crystal	space group	method	mean distance from In to its 4 nearest neighbours [Å]
Ga10AlInSb8As4	P1	r2SCAN	2.737
In2AlTe3	C2/m	HSE06+D3	2.821